Calculations on a Cl atom (in Cl2Ti; bonded to Ti; accepting an H bond from O; one of 2 alike) of the adsorbed product of the step O-H* + O-TiCl3* → (O)2TiCl2* + HCl (earlier: TiCl4 binds at O-H and loses Cl as HCl) on hydroxylated alpha-phase Al2O3 (0001) with 15.3 × 10¹⁴ bridging OH groups per cm² (at a coverage of 0.73/nm²) with r²SCAN+rVV10 (remark: the product may have lower forms) yield a bond length Cl-Ti of 2.39 Å, a hydrogen-bond length from H to its acceptor (accepted from O) of 2.47 Å and a height above the adsorbate-free surface's top heavy atom of 2.7 Å.
With r²SCAN+rVV10, we obtain for a Cl atom (in Cl3Ti; bonded to Ti, and to Pt of the surface; one of 2 alike) of the adsorbed product of the step TiCl4 → TiCl3* + Cl* on bare (111)-oriented platinum surface (at a coverage of 0.94/nm²) (remark: the program warned about the relaxation's electronic state; the product may have lower forms) a bond length Cl-Ti of 2.26 Å, a bond length Cl-Pt (to the surface) of 2.64 Å and a height above the adsorbate-free surface's top heavy atom of 2.7 Å.